DFT results

Formula  Space group  System  Functional  Remark  Calculated E_gap [eV]
intermetallic Pd4Ag  No. 166  -  PBEsol+DMFT  -  0.00
Ge2Te5  C2/m  -  r²SCAN  -  0.15
Pd3Zn  Fm-3m  -  r²SCAN  -  0.00
Fe2Lu2O3Se2  No. 139  in the unit cell of Pr2Fe2O3Se2  PBEsol+DMFT  -  1.74
O3PdTe  No. 11  biaxially strained by -1% in the (001) plane  HSE12  -  2.41
calcium antimonide CaSb4  No. 14  -  r²SCAN  -  0.62
intermetallic MnPd  No. 123  under biaxial strain of +3% in the (001) plane, other dimensions fixed  HSE06  not the ground state  0.00
Al2S4Te  No. 12  -  HSE06+D3  -  2.48
Pb3Zn2STe4  R3m  at 6 GPa  optPBE-vdW  -  0.00
Mn3PtNi2  Pmma  -  PBEsol  -  0.00
sodium barium vanadium fluoride NaBaVF6  No. 149  biaxially strained by -1% in the (0001) plane  r²SCAN  -  1.12
intermetallic NiCo2CuSn4  No. 12  -  HISS  -  0.00